Computed values

tetragonal LuPO4 (100) deposited on hexagonal InN (10-10)
functional: r²SCAN+rVV10
work of interfacial separation: 0.813 J m-2
minimum atom–atom distance between film and substrate: 2.31 Å
interface dipole: 0.176 eV

Fm-3m NaCl(100) on I4/mmm Ca4P2O(001)
functional: r²SCAN+rVV10
work of interfacial separation: 0.381 J m-2
minimum atom–atom distance between film and substrate: 2.83 Å
interface dipole: -0.422 eV

cubic ZnSe (110) deposited on orthorhombic LaScO3 (001), fit 2
functional: r²SCAN+rVV10
work of interfacial separation: 1.12 J m-2
minimum atom–atom distance between film and substrate: 1.94 Å
interface dipole: 1.17 eV

cubic SrF2 (111) deposited on rhombohedral InSe (0001)
functional: r²SCAN+rVV10
work of interfacial separation: 0.302 J m-2
minimum atom–atom distance between film and substrate: 3.47 Å
interface dipole: -0.000355 eV

Fm-3m NbC(100) on Fm-3m KCl(100)
functional: r²SCAN+rVV10
remark: this method failed a lab check: work of separation
work of interfacial separation: 0.418 J m-2

cubic FeCo (110) deposited on anti-ThCr2Si2-type Gd2BiO2 (101)
functional: r²SCAN+rVV10
work of interfacial separation: 1.94 J m-2
minimum atom–atom distance between film and substrate: 2.02 Å
junction contact potential: 1.41 eV

monoclinic BiVO4 (11-1) deposited on M-NdNbO4 (110)
functional: r²SCAN+rVV10
work of interfacial separation: 1.45 J m-2
minimum atom–atom distance between film and substrate: 2.25 Å
interface dipole: 1.23 eV

full-Heusler Co2FeAl (110) deposited on orthorhombic MoO3 (100)
functional: r²SCAN+rVV10
remark: this method failed a lab check: work of separation
work of interfacial separation: 1.10 J m-2

B2 TlCl (100) deposited on orthorhombic K2PtS2 (011)
functional: r²SCAN+rVV10
work of interfacial separation: 0.428 J m-2
minimum atom–atom distance between film and substrate: 2.88 Å
interface dipole: 0.172 eV

α-CaF2 (110) deposited on cubic GaN (110)
functional: r²SCAN+rVV10
work of interfacial separation: 0.916 J m-2
minimum atom–atom distance between film and substrate: 1.88 Å
interface dipole: -1.61 eV

trigonal ZrS2 (0001) deposited on cubic TlBr (110)
functional: r²SCAN+rVV10
work of interfacial separation: 0.281 J m-2
minimum atom–atom distance between film and substrate: 3.35 Å
interface dipole: -0.0581 eV

Fm-3m PbF2(110) on Fm-3m PbS(110), fit 2
functional: r²SCAN+rVV10
work of interfacial separation: 0.648 J m-2
minimum atom–atom distance between film and substrate: 2.65 Å
interface dipole: -0.305 eV

P6/mmm AlB2(10-12) on P42/mnm GeO2(110)
functional: r²SCAN+rVV10
remark: this method failed a lab check: work of separation
work of interfacial separation: 1.97 J m-2

cubic BaNbO3 (100) deposited on face-centered cubic Au (100), fit 2
functional: r²SCAN+rVV10
work of interfacial separation: 1.78 J m-2
minimum atom–atom distance between film and substrate: 3.54 Å
junction contact potential: -3.12 eV

cubic ScAs (100) deposited on tetragonal SnO2 (100)
functional: r²SCAN+rVV10
remark: this method failed a lab check: work of separation
work of interfacial separation: 1.04 J m-2

hexagonal C (0001) deposited on hexagonal Si3N4 (0001), fit 2
functional: r²SCAN+rVV10
remark: this method failed a lab check: work of separation
work of interfacial separation: 0.348 J m-2

hexagonal Be (0001) deposited on cubic ZnS (100), fit 2
functional: r²SCAN+rVV10
remark: this method failed a lab check: work of separation
work of interfacial separation: 1.08 J m-2

tetragonal Ba3In2O6 (001) deposited on sodalite-type Ca4Al6O13 (100)
functional: r²SCAN+rVV10
work of interfacial separation: 1.28 J m-2
minimum atom–atom distance between film and substrate: 1.77 Å
interface dipole: 0.408 eV

L12-ordered CuAu3 (111) deposited on cubic CoSi2 (111)
functional: r²SCAN+rVV10
work of interfacial separation: 2.61 J m-2
minimum atom–atom distance between film and substrate: 2.30 Å
junction contact potential: -0.0984 eV

monoclinic Ga2O3 (100) deposited on tetragonal ScPO4 (110)
functional: r²SCAN+rVV10
work of interfacial separation: 0.614 J m-2
minimum atom–atom distance between film and substrate: 2.04 Å
interface dipole: -0.149 eV

cubic Li2Se (111) deposited on hexagonal SrCuAs (0001)
functional: r²SCAN+rVV10
work of interfacial separation: 1.16 J m-2
minimum atom–atom distance between film and substrate: 2.73 Å
interface dipole: 0.603 eV

Tl(0001) on ScPO4(100) (zircon structure)
functional: r²SCAN+rVV10
remark: this method failed a lab check: a work of adhesion's change between two substrates
work of separation (WoS): 0.390 J m-2
min(W_sep, 2γ_metal): 0.391 J m-2
contact angle θ: 99.6 degrees

hexagonal MgTe (10-10) deposited on orthorhombic Cu3AsS4 (010)
functional: r²SCAN+rVV10
work of interfacial separation: 0.443 J m-2
minimum atom–atom distance between film and substrate: 2.44 Å
interface dipole: -0.0107 eV

Fm-3m NaF(100) on Fm-3m KCl(100)
functional: r²SCAN+rVV10
work of interfacial separation: 0.228 J m-2
minimum atom–atom distance between film and substrate: 2.78 Å
interface dipole: -0.724 eV

Ni (001) on a zircon-type ZrSiO4 (100) substrate
functional: r²SCAN+rVV10
remark: this method failed a lab check: a work of adhesion's change between two substrates
work of separation (WoS): 1.34 J m-2
min(W_sep, 2γ_metal): 1.34 J m-2
contact angle θ: 123 degrees

tetragonal MoB (001) deposited on cubic CaO (100), fit 2
functional: r²SCAN+rVV10
remark: this method failed a lab check: work of separation
work of interfacial separation: 0.758 J m-2

tetragonal Bi2O2Se (103) deposited on rhombohedral NaInSe2 (10-14)
functional: r²SCAN+rVV10
work of interfacial separation: 0.822 J m-2
minimum atom–atom distance between film and substrate: 2.23 Å
interface dipole: 0.0126 eV

cubic NaCl (110) deposited on columbite-type CaNb2O6 (100)
functional: r²SCAN+rVV10
work of interfacial separation: 1.01 J m-2
minimum atom–atom distance between film and substrate: 2.17 Å
interface dipole: 3.38 eV

monoclinic ZnSiO3 (110) deposited on hexagonal ZnO (10-10)
functional: r²SCAN+rVV10
work of interfacial separation: 1.22 J m-2
minimum atom–atom distance between film and substrate: 1.91 Å
interface dipole: 0.559 eV

cubic Ir (110) deposited on cubic CoSi2 (110), fit 2
functional: r²SCAN+rVV10
work of interfacial separation: 5.23 J m-2
minimum atom–atom distance between film and substrate: 2.37 Å
junction contact potential: 0.188 eV

V (110) on a ZrO2 (101) (tetragonal zirconia type) substrate
functional: r²SCAN+rVV10
remark: this method failed a lab check: a work of adhesion's change between two substrates
work of separation (WoS): 2.61 J m-2
min(W_sep, 2γ_metal): 2.61 J m-2
contact angle θ: 96.1 degrees

hexagonal CuAlO2 (10-10) deposited on TiO2 (100) (P42/mnm)
functional: r²SCAN+rVV10
work of interfacial separation: 1.52 J m-2
minimum atom–atom distance between film and substrate: 1.81 Å
interface dipole: -0.946 eV